Calculated properties

Formula; Space group; System; Functional; Remark; Result
Li3SrNb4O12; Im-3; -; HSE; -; DOS near EF (about ±0.4 eV) 0.128 states/eV per atom
Hf2CSe; P63/mmc; -; WC; -; DOS near EF (about ±0.4 eV) 0.215 states/eV per atom
SnSiGe2; P-4m2; -; vdW-DF3-opt1; -; calculated gap between the highest occupied and lowest unoccupied levels 0.000 eV
monoclinic ordered InP0.125As0.875; Cm; Sb atom occupying an As lattice site (SbAs) (site 4 of 7), 1 in 21; GGA-PBEsol; -; substitution energy 0.4 eV
monoclinic SnGe5Se3Te3; Cm; -; r²SCAN; -; "cell length a 14.81 Å; unit cell dimension b 4.108 Å; lattice parameter c 12.00 Å; conventional unit-cell parameter β 118.4 degrees"
tetragonal ordered ZnS0.4Te0.6; I-4m2; (100)-oriented surface, 6.2 Å film; r²SCAN; -; E_vac − E_VBM 5.3 eV
orthorhombic Ti4GaC2; Cmcm; neutral Ga-site vacancy (VGa), 42-atom cell; HSEsol; -; DOS near EF (about ±0.4 eV) 0.412 states/eV per atom
trigonal Ga2AlBP4; P3m1; neutral P antisite on the Al site (PAl), 32-atom cell; DFT-LDA; -; calculated gap between the highest occupied and lowest unoccupied levels 0.000 eV
cubic Hf3Pt; Pm-3n; -; r²SCAN-L; -; DOS near EF (about ±0.4 eV) 1.054 states/eV per atom
monoclinic GeSH2; Cm; neutral S antisite on the Ge site (SGe), 36-atom cell; r²SCAN; -; "net spin magnetization integrated over the cell 2 Bohr magnetons; maximum local spin moment 0.517 Bohr magnetons"
trigonal Cs2SrMnBr6; P-3m1; (10-10)-oriented surface, 13.3 Å film; HSE; -; calculated band gap 4.6 eV
tetragonal Ag3Cu2; P4mm; (110)-oriented surface, 4.0 Å film; PET-MAD-S 1.6 (machine-learned potential); -; E_surf 1.2 J m-2
monoclinic SrCuNiF6; C2; (100)-oriented surface, 5.4 Å film; r²SCAN; -; E_vac − E_VBM 6.8 eV
monoclinic Mg4AuCu2Al; C2/m; -; GGA-PBEsol; -; calculated band gap 0.0 eV
Mg2Ga2S2Se3; -; nanosheet; HSE; -; "calculated maximum bandgap in the neighbourhood of the Fermi energy 1.835 eV; calculated gap between the highest occupied and lowest unoccupied levels 1.835 eV"
tetragonal YMnNiGe2; I-4m2; (100)-oriented surface, 4.0 Å film; r²SCAN; -; "DOS near EF (about ±0.2 eV) 0.395 states/eV per atom; spin polarization ratio near the Fermi energy 50.50 %; maximum local spin moment 4.111 Bohr magnetons"
Sr2Ag2In; -; slab model of the (101) surface, about 9 Å thick (on the ordered crystal's own axes); rev-vdW-DF2; -; DOS near EF (about ±0.2 eV) 0.634 states/eV per atom
triclinic ordered Sc0.5In0.5N; P1; neutral interstitial Sc (Sc(i)), 24-atom cell, from the pure elements; optB88-vdW; doubtful: it includes the strain energy of another functional's geometry; defect formation energy 1.6 eV
orthorhombic Sc3PdO; Cmcm; -; vdW-DF2; -; DOS near EF (about ±0.4 eV) 0.837 states/eV per atom
cubic MoZn3; Pm-3m; -; PET-OMat-S (machine-learned potential); -; volume 14 Å3/atom
CuBiS2; Fdd2; (100) surface, 7.6 Å film; r²SCAN; -; E_vac − E_VBM 4.3 eV
cubic inverse perovskite Ca3GeO; -; C atom occupying an O lattice site (CO), 1 in 8; PBEsol+D3; doubtful: the moment doesn't fit the electron count, so bands are partly filled on this k-mesh; "net spin magnetization integrated over the cell 1.246 Bohr magnetons; maximum local spin moment 0.174 Bohr magnetons"
trigonal Hf2CN4; P-3m1; (11-20)-oriented surface, 3.5 Å film; optB88-vdW; -; calculated smallest direct gap 1.674 eV
ordered W0.5Mo0.5S2; -; neutral S antisite on the W site (SW) in a sheet, 24-atom cell; DFT-LDA; -; electron affinity (EA) 5.4 eV